r2SCAN with HSE06 band edges predicts that a F-on-O antisite defect (F_O) in K3CO3F [No. 167] has a (+1/0) donor level above the valence band of 2.82 eV, a (+1/0) donor level below the conduction band of 3.06 eV, a (0/-1) acceptor level above the valence band of 3.61 eV and a (0/-1) acceptor level below the conduction band of 2.26 eV.
HSE06 gives a Sr self-interstitial (Sr_i) in Sr2GeO4 [No. 14] (remark: further charges may be stable) a (+2/0) transition level above the valence band of 4.04 eV and a (+2/0) transition level below the conduction band of 1.49 eV.
r2SCAN predicts that the vacancy–vacancy complex (V_Sn–V_O) in tetragonal rutile SnO2 (remark: the host may rearrange around v_O–v_Sn(+1); v_O–v_Sn can rearrange into a lower defect) has a (+1/-1) transition level above the valence band of 0.66 eV.
r2SCAN with HSE06 band edges gives La replacing Ca (La_Ca) in SnTiCa2Si2O10 [No. 2] (remark: further charges may be stable) a (+1/0) donor level above the valence band of 3.79 eV and a (+1/0) donor level below the conduction band of 1.26 eV.